First-principles data

monoclinic ZrO2 (space group P21/c), Be on Zr's site, charge 0, atom: O with 1 O at 1.48 Å and 1 Zr at 2.15 Å, 1.9 Å from the defect; r2SCAN (remark: metastable, as the same atoms form a lower defect); ground-state q_Bader(O): -0.68 e; Δq_Bader(O) relative to the pristine bulk: 0.62 e
(0001) face of wurtzite-structure ZnO after hydroxylation, carrying 5.6 OH bridges per nm², surface O atom (bonded to H and Zn; accepting an H bond from O; 0.6 Å above the adsorbate-free surface's top heavy atom; one of 2 alike) beside intact adsorbed H2O2, at a coverage of 0.92/nm²; r2SCAN on r2SCAN+rVV10 geometries (remark: the slab has an unscreened polarization field; at best metastable, as a reacted form is lower; a bond of the surface opens); Bader atomic charge q(O) in the electronic ground state: -1.26 e; Bader charge on O in the core-hole state, including the charge of the hole: -0.79 e; range of initial-state O 1s core-level shifts among like atoms (max − min): 0.13 eV
monoclinic hafnium oxide (space group #14), Sc_{Hf}-V_{O} associate, q = -1, 4-fold coordinated O site, host O–Hf bond lengths 2.14–2.25 Å; r2SCAN (remark: the vacancy's electrons may be shared out unevenly); Q_O (Bader, single atom at r = 4.2 Å from the defect centre): -1.30 e
hydroxylated (0001) slab of hexagonal La2O3 (OH coverage: 10.0 nm⁻²), surface O atom (bonded to 5 La; 3.3 Å below the adsorbate-free surface's top heavy atom) beside reacted F2 (split into 2 × F (on La)), at a coverage of 0.83/nm²; r2SCAN on r2SCAN+rVV10 geometries (remark: one of several forms of this termination; the surface is metastable, as it has a lower form; other products may be lower; a little less sure, as it converged slowly); Bader charge on O in the core-hole state, including the charge of the hole: -0.85 e
alpha-quartz SiO2 (space group P3221), Sn on Si's site next to interstitial Na, charge +1; r2SCAN; Q_O (Bader, single atom at r = 1.3 Å from the defect centre): -1.47 e; Q_O (Bader, single atom at r = 2.2 Å from the defect centre): -1.45 e; Q_O (Bader, single atom at r = 2.4 Å from the defect centre): -1.43 e; Q_O (Bader, single atom at r = 2.6 Å from the defect centre): -1.64 e; Q_Si (Bader, single atom at r = 2.6 Å from the defect centre): 3.25 e; Q_O (Bader, single atom at r = 2.9 Å from the defect centre): -1.64 e
α-alumina, C_{Al}-Cl_{O} associate, charge 0, atom: O with 1 C at 1.39 Å and 2 Al at 1.88 to 2.15 Å, 1.4 Å from the defect; r2SCAN; ground-state q_Bader(O): -1.43 e; Δq_Bader(O) relative to the pristine bulk: 0.24 e